DFT results

We ran r²SCAN+D3(BJ) on ordered WSe0.75Te1.25 [No. 6] (+1.5% equibiaxial strain in (001), other strain components zero) and found that its electronic DOS in a window of about ±0.4 eV centered on the Fermi energy is 0.228 states/eV per atom, its elastic strain energy is 6.897 meV atom⁻¹ and its half-trace of the in-plane stress tensor (compression negative) is 2.988 GPa.
We ran rev-vdW-DF2 on Pt2Se8SnTa [No. 10] and found that its electronic DOS in a window of about ±0.4 eV centered on the Fermi energy is 0.455 states/eV per atom.
We ran r²SCAN on As4Ga4ScTa2Y [No. 21] (uniaxially strained by +1% along [100]) and found that its electronic DOS in a window of about ±0.4 eV centered on the Fermi energy is 0.394 states/eV per atom.
When ordered VTa0.5Nb0.5Se4 [No. 12] is calculated with r²SCAN, the electronic DOS in a window of about ±0.4 eV centered on the Fermi energy is 0.726 states/eV per atom.
When O4TiV [No. 30] ((100) biaxial strain, ε = -3.6%) is calculated with GGA-PBE, the electronic DOS in a window of about ±0.4 eV centered on the Fermi energy is 0.410 states/eV per atom, the degree of spin polarisation around E_F is 97.23 % and the largest local magnetic moment (spin contribution) is 1.075 Bohr magnetons.
We ran RPBE on CrN3NbTi [No. 164] (uniaxially strained by +2.4% along [0001]) and found that its electronic DOS in a window of about ±0.4 eV centered on the Fermi energy is 0.453 states/eV per atom, its degree of spin polarisation around E_F is 5.30 % and its largest local magnetic moment (spin contribution) is 2.364 Bohr magnetons.
When Hf3N7Zr4 [No. 12] is calculated with DFT-LDA, the electronic DOS in a window of about ±0.4 eV centered on the Fermi energy is 0.298 states/eV per atom.
When MgCo6Ge6 [P6/mmm] (+3.6% uniaxial strain along [11-20]) is calculated with DFT-LDA, the electronic DOS in a window of about ±0.4 eV centered on the Fermi energy is 0.641 states/eV per atom.